{"compound": "SrCaMg4Ag8", "space_group": "P4/mmm", "method": "r2SCAN+D4", "DOS near E_F (about ±0.4 eV) [states/eV per atom]": 0.349}
{"compound": "LaMnFeSi2", "space_group": "I-4m2", "system": "neutral Fe vacancy, 25-atom cell", "method": "HSEsol", "DOS near E_F (about ±0.4 eV) [states/eV per atom]": 0.336, "spin polarization near E_F [%]": -18.71, "M_tot per cell [μB]": 30.46, "highest spin moment of any atom [μB]": 3.886}
{"compound": "Ru₂CoNiAl₄", "space_group": "Cmmm", "method": "r2SCAN", "DOS near E_F (about ±0.4 eV) [states/eV per atom]": 0.308, "alloy formation enthalpy from the P4/mmm parent compounds RuCoAl₂ and RuNiAl₂ [meV per atom]": -7.739}
{"compound": "La₂PdCu₃Al₄", "space_group": "P4̄m2", "method": "mBEEF", "DOS near E_F (about ±0.4 eV) [states/eV per atom]": 0.640}
{"compound": "SrAuZnGa₂", "space_group": "I4̄m2", "system": "neutral gallium-site vacancy, supercell size: 25 atoms", "method": "HSE06", "DOS near E_F (about ±0.4 eV) [states/eV per atom]": 0.380}
{"compound": "HfZrPd₁₂In₂", "space_group": "I4/mmm", "method": "HSE12", "DOS near E_F (about ±0.4 eV) [states/eV per atom]": 0.160, "alloy formation enthalpy from the P4/mmm parent compounds HfPd₆In and ZrPd₆In [meV per atom]": -0.105}
{"compound": "La5In2As", "space_group": "I4/mcm", "system": "neutral As-on-In antisite, 32-atom cell", "method": "HSE06", "DOS near E_F (about ±0.4 eV) [states/eV per atom]": 0.763}
{"compound": "SrPd₆In₆", "space_group": "C2/m", "method": "AM05", "DOS near E_F (about ±0.4 eV) [states/eV per atom]": 0.484}
{"compound": "CoPtNiSi₃", "space_group": "R3m", "system": "neutral antisite platinum on the nickel sublattice, supercell size: 24 atoms", "method": "PBEsol", "DOS near E_F (about ±0.4 eV) [states/eV per atom]": 0.482}
{"compound": "C15 ZrCo2", "space_group": "Fd-3m", "method": "PBEsol", "DOS near E_F (about ±0.4 eV) [states/eV per atom]": 1.243}
{"compound": "Zr₃Ti₄As₄", "space_group": "Immm", "method": "r2SCAN", "DOS near E_F (about ±0.4 eV) [states/eV per atom]": 0.611}
{"compound": "WPd3Cu2", "space_group": "P4/mmm", "system": "Ti substituting for W, 1 in 4", "method": "LDA", "DOS near E_F (about ±0.4 eV) [states/eV per atom]": 0.672}
{"compound": "MgLaPtGe₂", "space_group": "I4̄m2", "system": "neutral antisite lanthanum on the magnesium sublattice, supercell size: 25 atoms", "method": "vdW-DF3-opt2", "DOS near E_F (about ±0.4 eV) [states/eV per atom]": 0.308}
{"compound": "La₂Pd₆Sn", "space_group": "P3̄", "system": "neutral lanthanum interstitial, supercell size: 27 atoms", "method": "r2SCAN", "remark": "doubtful: the average over energy may be far from the value at the Fermi level itself, and can even change the other way", "DOS near E_F (about ±0.4 eV) [states/eV per atom]": 0.483}
{"compound": "LiCu₂AgO₄", "space_group": "Pmm2", "method": "r2SCAN", "DOS near E_F (about ±0.4 eV) [states/eV per atom]": 0.402}
{"compound": "NbPd₂", "space_group": "Immm", "method": "PBEsol", "DOS near E_F (about ±0.4 eV) [states/eV per atom]": 0.624}